DFT results

Formula; Space group; Case; Functional; Remark; Result; measured
surface step TaF5* + Al* ⟶ TaF4* + AlF* on Al3Ta(110) terminated by Al; -; -; rev-vdW-DF2; -; "length of the breaking Ta-F bond in the transition state 2.79 Å; F-Al separation at the saddle point for the nascent bond 2.54 Å; transition-state imaginary-mode wavenumber with immobile slab atoms, sign dropped 125 1/cm; net Bader charge of the adsorbate at the transition state -1.81 e; change in forward activation energy on including zero-point energy -0.02 eV"; -
the reaction (CH3)2NNH2* + O* → CH3N(CH2)NH2* + OH* on Mo(110); -; -; harmonic transition-state theory on rev-vdW-DF2; this method missed its lab check on barriers; "base-10 logarithm of the per-site forward rate constant in s⁻¹ at 200 °C and unit coverages -0.2; base-10 logarithm of the per-site forward rate constant in s⁻¹ at 300 °C and unit coverages 2.0; base-10 logarithm of the per-site forward rate constant in s⁻¹ at 400 °C and unit coverages 3.6; log10 of the reverse rate constant in s⁻¹ at 300 °C, per site at unit coverages 4.6"; -
elemental silicon-I; -; S_{Si} center, net spin moment: 1 μB for charge +1, 0 μB for charge 0; DD-r²SCAN; -; "donor level (1+/0) above Ev 0.86 eV; donor level (1+/0) below Ec 0.29 eV"; Si (Fd-3m): defect level below the conduction band 0.61 eV (for S, donor), defect level below the conduction band 0.11 eV (single crystal, for S, donor, neutral S center, infrared absorption)
InGaZnO4 (indium gallium zinc oxide); P2/m, no. 10; W_{Ga} center, cations ordered, energetically most favourable configuration at each charge; HSE06 hybrid DFT; "the supercell may bias an open shell's anisotropy; not checked against measurements"; "hydrostatic strain-induced shift in formation energy for charge state q = +2 at ΔV/V = -1.5%, with EF at the valence band maximum 184 meV; hydrostatic strain-induced shift in formation energy for charge state q = +2 at ΔV/V = +1.5%, with EF at the valence band maximum -177 meV; strain-induced shift in formation energy under -2% in-plane biaxial strain on (001), q = +2, EF = E_VBM -132 meV; strain-induced shift in formation energy under +2% in-plane biaxial strain on (001), q = +2, EF = E_VBM 127 meV; formation energy relative to the unstrained crystal at -1% strain under [100] uniaxial stress, charge +2, Fermi energy at the valence band edge -15 meV; formation energy relative to the unstrained crystal at +1% strain under [100] uniaxial stress, charge +2, Fermi energy at the valence band edge 13 meV"; -